Within r2SCAN+D3(BJ), ScInSe3 (P3m1) is found to have a mean atomic volume of 27 Å3/atom. The (010) surface of Cd3HgZnTe5 (Cm) (9.1 Å film) was studied in DFT-PBE, where its calculated lowest direct bandgap equals 1.321 eV. Ga2AlAsSb2(1 0 0) (No. 119) (t_film = 10.7 Å) was studied in PBE+D3(BJ), where its calculated band gap equals 0.0 eV. Within DFT-PBE, the Cu-Al compound CuAl7 (No. 166) is found to have a unit cell dimension a of 2.855 angstrom, a cell length c of 53.82 angstrom, a volumetric mass density of 3.311 g/cm³, a ⟨dNN⟩ of 2.750 angstrom and a shortest interatomic distance d_min of 2.599 angstrom. The (11-20) facet of indium aluminum nitride InAlN2 (No. 156) (t_film = 8.2 Å) was studied in PBEsol+D3, where its electron affinity equals 4.2 eV. Within MACE-MPA-0 (machine-learned potential), the (1 1 0) facet of tungsten molybdenum nitride WMoN (No. 74) (t_film = 5.9 Å) is found to have a surface energy γ of 2.4 J m⁻². Within HSE06@PBE, a two-dimensional structure of indium gallium selenide InGaSe2 (No. 8) (1L) is found to have an E_vac − E_VBM of 6.2 eV. the indium oxide In2O3 (No. 12) was studied in DFT (r2SCAN) (remark: doubtful: it includes the strain energy of another functional's geometry), where its E_f equals -1.8 eV per atom. As measured, In2O3 (Ia-3) has a formation enthalpy of -221.3 kcal/mol (298 K). Within DFT-PBEsol, Ga2PSb(11-20) (No. 156) (t_film = 4.1 Å) is found to have an E_vac − E_VBM of 5.2 eV. Within DFT-PBEsol, Bi(Sn) in SnSi3C2Ge2 (No. 160) (1-in-4 replacement) is found to have a ΔE_sub of 1.9 eV. The (100) surface of InGaN2 (Pmn21) (8.5 Å film) was studied in DFT-PBE, where its ⟨dNN⟩ equals 1.977 angstrom, its film thickness (nucleus to nucleus) equals 7.125 angstrom and its shortest interatomic distance d_min equals 1.856 angstrom. Within DFT-PBE, Zr substituting for Sc in La3ScGe3 (P-6m2) (1 in 4) is found to have a unit cell dimension a of 4.694 angstrom, a cell length c of 10.58 angstrom, a mean distance between the dopant and its 3 nearest neighbours of 2.701 angstrom and an atomic volume change ΔΩ/Ω0 of -0.197 %. Within hybrid DFT (HSE06), Cs2H4AsPO8 (Pm) (remark: doubtful: it includes the strain energy of another functional's geometry) is found to have a ΔE_mix vs. P21/m CsH2PO4 and P21/m CsH2AsO4 of 2.343 meV per atom. Within DFT-PBEsol, neutral V(Rb) (site 1 of 2) in 6H-RbMgF3 (periodic cell with 30 atoms) is found to have a total magnetization of the cell of 1 μ_B and a largest local spin magnetic moment μ_spin of 0.190 μ_B. The (0001) facet of Co-Ni compound CoNi2 (No. 164) (t_film = 6.0 Å) was studied in DFT-PBEsol, where its magnetic moment per atom equals 1.1 μB per atom. The (1 0 0) facet of tungsten chromium silicide WCrSi4 (No. 12) (t_film = 11.5 Å) was studied in DFT-PBEsol (remark: doubtful), where its density of states N(E) averaged over approximately EF ± 0.2 eV equals 0.556 states/eV per atom.